DFT results

GGA-PBEsol predicts that a (11-20)-oriented surface of hexagonal BiIn2 (P63/mmc, hexagonal) (5.4 Å thick film) has a mean nearest-neighbor separation of 3.168 Å, a slab thickness d between the centres of the outermost atoms of 2.782 Å and a closest atom–atom distance of 3.100 Å.
GGA-PBE predicts that a (10-10)-oriented surface of hexagonal NaNbS2 (P63/mmc, hexagonal) (5.9 Å thick film) has a mean nearest-neighbor separation of 2.534 Å, a slab thickness d between the centres of the outermost atoms of 4.778 Å and a closest atom–atom distance of 2.461 Å.
rev-vdW-DF2 gives a sheet of graphite (C) (P63/mmc) (3 layers) a mean nearest-neighbor separation of 1.423 Å, a vertical height h between the lowest and highest atoms of 6.652 Å and an average layer-to-layer distance of 3.325 Å.
GGA-PBEsol predicts that a (11-20)-oriented surface of CuPt-ordered Al0.5Ga0.5As (4.0 Å thick film) has a mean nearest-neighbor separation of 2.404 Å, a slab thickness d between the centres of the outermost atoms of 2.510 Å and a closest atom–atom distance of 2.403 Å.
GGA-PBE predicts that a (100)-oriented surface of tetragonal CuP2Sc (P4/nmm, tetragonal) (3.6 Å thick film) has a mean nearest-neighbor separation of 2.365 Å, a slab thickness d between the centres of the outermost atoms of 2.966 Å and a closest atom–atom distance of 2.294 Å.
GGA-PBEsol gives a (100)-oriented surface of orthorhombic CoFe (Cmmm, orthorhombic) (8.3 Å thick film) a mean nearest-neighbor separation of 2.362 Å, a slab thickness d between the centres of the outermost atoms of 6.913 Å and a closest atom–atom distance of 2.334 Å.
PBE+D3(BJ) predicts that a freestanding sheet of rhombohedral InSSe2Y (R3m, rhombohedral) (2-layer stack) has a mean nearest-neighbor separation of 2.703 Å, a vertical height h between the lowest and highest atoms of 15.60 Å and an average layer-to-layer distance of 9.270 Å.
GGA-PBE gives a (11-20)-oriented surface of rhombohedral FeNi (R-3m, rhombohedral) (7.6 Å thick film) a mean nearest-neighbor separation of 2.425 Å, a slab thickness d between the centres of the outermost atoms of 6.208 Å and a closest atom–atom distance of 2.407 Å.